First-principles data

Heusler Co2MnGa (Fm-3m), -2.4% axial strain along [110] at fixed cross-section by MGGAC => density of states within about 0.2 eV of the Fermi level 0.593 states/eV per atom, mean Fermi velocity 2.338 10⁵ m/s, spin polarisation near the Fermi level 24.83 %, largest spin moment on one atom 3.054 μB [measured: unstrained Co2MnGa (L21, Fm-3m): ordered moment = 3 μB (for Mn)]
Ag2Cu7 (P-31m) by HSE06 => density of states within about 0.2 eV of the Fermi level 0.229 states/eV per atom
Co2NiCu4 (P1) by BEEF-vdW => density of states within about 0.2 eV of the Fermi level 0.886 states/eV per atom, spin polarisation near the Fermi level -62.86 %, largest spin moment on one atom 1.612 μB
ordered In0.75Ga0.25As (I4/mmm), under biaxial strain of +1.6% in the (001) plane by vdW-DF-C09 => density of states within about 0.2 eV of the Fermi level 0.577 states/eV per atom